{"formula": "WCr4Ga", "sg": "F-43m, no. 216", "case": "substitutional Cd on the Ga site (CdGa), site fraction 1/4", "xc": "PBEsol", "D(E) averaged from about 0.4 eV below to about 0.4 eV above EF [states/eV per atom]": 0.680}
{"formula": "Zr4Zn2O", "sg": "P-1", "xc": "LDA (VWN)", "D(E) averaged from about 0.4 eV below to about 0.4 eV above EF [states/eV per atom]": 0.831}
{"formula": "MgLaSn", "sg": "P63/mmc, no. 194", "case": "neutral Mg vacancy (VMg), supercell of 36 atoms", "xc": "PBEsol", "D(E) averaged from about 0.4 eV below to about 0.4 eV above EF [states/eV per atom]": 0.460}
{"formula": "CaMgTi4O8", "sg": "Amm2, no. 38", "xc": "GFN1-xTB (tight binding)", "D(E) averaged from about 0.4 eV below to about 0.4 eV above EF [states/eV per atom]": 0.963, "G_VRH [GPa]": 79.45, "E_VRH [GPa]": 201.9, "maximum phonon frequency at Γ (simulation cell) [cm-1]": 665.2, "Poisson's ratio from the Hill-averaged bulk and shear moduli": 0.271, "polycrystalline longitudinal elastic wave velocity vl [km s⁻¹]": 6.736}
{"formula": "Hf3IrAu2Al3", "sg": "P31m, no. 157", "case": "neutral antisite Ir on the Al sublattice (IrAl), supercell of 27 atoms", "xc": "PBEsol", "D(E) averaged from about 0.4 eV below to about 0.4 eV above EF [states/eV per atom]": 0.599}
{"formula": "Sr2Au2Ge3", "sg": "P21/m", "case": "neutral Ge vacancy (3-fold site), 28-atom cell", "xc": "PBEsol", "D(E) averaged from about 0.4 eV below to about 0.4 eV above EF [states/eV per atom]": 0.382}
{"formula": "La2Ir4Sn3Ge", "sg": "P-4m2", "case": "neutral Ge-on-Sn antisite (4-fold site), 30-atom cell", "xc": "HSE06", "D(E) averaged from about 0.4 eV below to about 0.4 eV above EF [states/eV per atom]": 0.439}
{"formula": "CaZnAl", "sg": "C2/m, no. 12", "case": "substitutional Cd on the Zn site (CdZn), site fraction 1/12", "xc": "HSE06", "D(E) averaged from about 0.4 eV below to about 0.4 eV above EF [states/eV per atom]": 0.402}
{"formula": "Ti6VMoC4", "sg": "R3m, no. 160", "case": "neutral C vacancy (Vac_C) (next to 6 Ti), supercell of 24 atoms", "xc": "r2SCAN+SOC", "D(E) averaged from about 0.4 eV below to about 0.4 eV above EF [states/eV per atom]": 0.809}
{"formula": "Hf5Mo5Ge6", "sg": "P321, no. 150", "case": "neutral Mo vacancy (VMo) (14-fold site), supercell of 32 atoms", "xc": "r2SCAN", "D(E) averaged from about 0.4 eV below to about 0.4 eV above EF [states/eV per atom]": 0.596}
{"formula": "WAs2", "sg": "C2/m", "xc": "rev-vdW-DF2", "D(E) averaged from about 0.4 eV below to about 0.4 eV above EF [states/eV per atom]": 0.415}
{"formula": "TiMoAl4", "sg": "I-4m2", "xc": "HSE06", "D(E) averaged from about 0.4 eV below to about 0.4 eV above EF [states/eV per atom]": 0.432}
{"formula": "La2NiIn10", "sg": "I4/mmm, no. 139", "xc": "r2SCAN+SOC", "remark": "doubtful", "D(E) averaged from about 0.4 eV below to about 0.4 eV above EF [states/eV per atom]": 0.414}
{"formula": "Y5InGa2", "sg": "I4/mcm, no. 140", "case": "neutral interstitial O (O_i), supercell of 32 atoms", "xc": "r2SCAN+D3(BJ)-ATM", "D(E) averaged from about 0.4 eV below to about 0.4 eV above EF [states/eV per atom]": 0.724}
{"formula": "TiPt4S3Se7", "sg": "P3m1", "case": "neutral Se-on-Pt antisite (site 1 of 4), 45-atom cell", "xc": "GFN1-xTB (tight binding)", "remark": "doubtful: the average over energy may be far from the value at the Fermi level itself, and can even change the other way", "D(E) averaged from about 0.4 eV below to about 0.4 eV above EF [states/eV per atom]": 0.505}
{"formula": "Mg2IrAl3", "sg": "P63/mmc", "case": "neutral Al-on-Mg antisite, 36-atom cell", "xc": "r2SCAN", "D(E) averaged from about 0.4 eV below to about 0.4 eV above EF [states/eV per atom]": 0.363}